DFT results

gallium zinc oxide (amorphous, 5 Ga per 1 Zn), Ga atom (bonded to 4 O at 1.75 to 1.91 Å), pristine structure from quench run 5 / LAK on r2SCAN geometries (remark: such values missed their lab check; a learned potential made the glass) / quadrupole coupling C_Q of ⁷¹Ga -24.4 MHz
indium gallium oxide (amorphous, 2 In per 1 Ga), Ga atom (neighbours O at 1.83, 1.84 and 1.86 Å; H at 1.61 Å; nearest metal Ga at 3.06 Å; 1.61 Å from the defect) at an O vacancy holding two H (charge +2; as one H on metal and a hydroxyl; the missing O was bonded to 2 In and 2 Ga; nearest metals Ga at 1.8 Å, Ga at 1.9 Å, In at 2.7 Å, In at 3.2 Å and Ga at 3.5 Å) / HSE06 on r2SCAN geometries (remark: such values missed their lab check; a learned potential made the glass; includes a lasting rearrangement of the glass) / quadrupole coupling C_Q of ⁷¹Ga 13.7 MHz / field-gradient asymmetry η 0.49
indium gallium oxide (amorphous, 1 In per 5 Ga), Ga atom (bonded to 4 O; 2.31 Å from the defect) at interstitial H (charge +1; as a hydroxyl; nearest metals Ga at 2.3 Å, In at 2.4 Å, Ga at 2.5 Å, In at 2.7 Å and Ga at 2.8 Å) / LAK on r2SCAN geometries (remark: such values missed their lab check; a learned potential made the glass) / quadrupole coupling C_Q of ⁷¹Ga 27.1 MHz
amorphous In-Ga-Zn-O (In:Ga:Zn = 1:3:2), Ga atom (bonded to 4 O at 1.80 to 1.86 Å) (the lower in coupling of 2 such), pristine structure from quench run 6 / LAK on r2SCAN geometries (remark: such values missed their lab check; a learned potential made the glass) / quadrupole coupling C_Q of ⁷¹Ga -10.3 MHz
indium gallium oxide (amorphous, 1 In per 1 Ga), Ga atom (bonded to 4 O at 1.86 to 1.96 Å), pristine structure from quench run 8 / r2SCAN with semicore states (remark: such values missed their lab check; a learned potential made the glass) / quadrupole coupling C_Q of ⁷¹Ga 20.7 MHz
amorphous In-Ga-Zn oxide (In:Ga:Zn = 1:2:1), Ga atom (bonded to 4 O; 3.61 Å from the defect) at an O vacancy (charge +2; the missing O was bonded to 1 In, 1 Ga and 1 Zn; nearest metals Zn at 2.4 Å, Ga at 2.8 Å, In at 2.9 Å, Ga at 3.1 Å and Ga at 3.2 Å) / DFT-r2SCAN (remark: such values missed their lab check; a learned potential made the glass) / quadrupole coupling C_Q of ⁷¹Ga 9.7 MHz / field-gradient asymmetry η 0.73
amorphous In-Ga-Zn-O (In:Ga:Zn = 2:3:1), Ga atom (bonded to 5 O; 3.89 Å from the defect) at an O vacancy with one H 3.0 Å away (charge -1; as H on metal; the missing O was bonded to 2 Ga and 1 Zn; the metals nearest to the vacant site are Zn at 1.8 Å, In at 2.0 Å, In at 2.5 Å, Ga at 3.3 Å and Ga at 3.5 Å) / HSE06 on r2SCAN geometries (remark: such values missed their lab check; a learned potential made the glass; metals trap two of the electrons, and in HSE06 such forms are almost never as stable as charge +1; includes a lasting rearrangement of the glass) / quadrupole coupling C_Q of ⁷¹Ga -12.2 MHz
indium gallium oxide (amorphous, 1 In per 2 Ga), Ga atom (bonded to 4 O; 3.55 Å from the defect) at interstitial H (charge +1; as a hydroxyl; nearest metals Ga at 2.4 Å, Ga at 2.4 Å, Ga at 3.0 Å, Ga at 3.1 Å and In at 3.4 Å) / HSE06 on r2SCAN geometries (remark: such values missed their lab check; a learned potential made the glass) / quadrupole coupling C_Q of ⁷¹Ga -15.5 MHz
amorphous In-Ga-Zn-O (In:Ga:Zn = 1:4:1), Ga atom (bonded to 4 O; 2.64 Å from the defect) at an O vacancy holding two H (charge 0; as two H on metals; the missing O was bonded to 1 In, 1 Ga and 1 Zn; nearest metals Ga at 1.7 Å, Zn at 2.1 Å, In at 2.3 Å, Ga at 3.3 Å and Ga at 3.7 Å) / HSE06 on r2SCAN geometries (remark: such values missed their lab check; a learned potential made the glass) / quadrupole coupling C_Q of ⁷¹Ga -13.9 MHz
amorphous In-Ga-Zn oxide (In:Ga:Zn = 2:1:3), Ga atom (bonded to 4 O at 1.83 to 1.94 Å), defect-free, quenched sample 5 / LAK on r2SCAN geometries (remark: such values missed their lab check; a learned potential made the glass) / quadrupole coupling C_Q of ⁷¹Ga 17.5 MHz
gallium zinc oxide (amorphous, 2 Ga per 1 Zn), Ga atom (bonded to 4 O; 3.20 Å from the defect) at an O vacancy holding two H (charge 0; as two H on metals; the missing O was bonded to 2 Ga and 2 Zn; nearest metals Zn at 1.7 Å, Ga at 2.0 Å, Ga at 2.2 Å, Zn at 2.4 Å and Zn at 3.5 Å) / DFT-r2SCAN (remark: such values missed their lab check; a learned potential made the glass) / quadrupole coupling C_Q of ⁷¹Ga 16.4 MHz / field-gradient asymmetry η 0.49
amorphous Ga2O3, Ga atom (bonded to 4 O at 1.84 to 1.90 Å) (the higher in coupling of 2 such), pristine structure from quench run 7 / r2SCAN with semicore states (remark: such values missed their lab check; a learned potential made the glass) / quadrupole coupling C_Q of ⁷¹Ga 14.5 MHz
gallium zinc oxide (amorphous, 1 Ga per 2 Zn), Ga atom (bonded to 4 O at 1.82 to 1.88 Å), pristine structure from quench run 6 / r2SCAN with semicore states (remark: such values missed their lab check; a learned potential made the glass) / quadrupole coupling C_Q of ⁷¹Ga -8.2 MHz
gallium zinc oxide (amorphous, 1 Ga per 1 Zn), Ga atom (with a share of the trapped electrons; neighbours O at 1.89, 1.89 and 1.95 Å; nearest metal Ga at 2.64 Å; 1.67 Å from the defect) at an O vacancy (charge 0; the missing O was bonded to 3 Ga; nearest metals Ga at 1.6 Å, Ga at 1.7 Å, Ga at 2.4 Å, Zn at 3.0 Å and Zn at 3.4 Å) / DFT-r2SCAN (remark: such values missed their lab check; a learned potential made the glass) / quadrupole coupling C_Q of ⁷¹Ga -16.4 MHz / field-gradient asymmetry η 0.56
amorphous In-Ga-Zn-O (In:Ga:Zn = 1:1:2), Ga atom (bonded to 4 O; 2.13 Å from the defect) at an O vacancy (charge 0; the missing O was bonded to 2 Ga and 1 Zn; nearest metals Zn at 1.5 Å, Ga at 1.8 Å, Ga at 2.1 Å, Zn at 3.1 Å and Zn at 3.3 Å) / DFT-r2SCAN (remark: such values missed their lab check; a learned potential made the glass; includes a lasting rearrangement of the glass) / quadrupole coupling C_Q of ⁷¹Ga 17.6 MHz / field-gradient asymmetry η 0.43
amorphous In-Ga-Zn-O (In:Ga:Zn = 3:2:1), Ga atom (bonded to 4 O; 3.55 Å from the defect) at interstitial H (charge +1; as a hydroxyl; nearest metals Ga at 2.3 Å, Zn at 2.5 Å, Ga at 2.7 Å, In at 2.7 Å and Ga at 3.0 Å) / HSE06 on r2SCAN geometries (remark: such values missed their lab check; a learned potential made the glass) / quadrupole coupling C_Q of ⁷¹Ga 21.4 MHz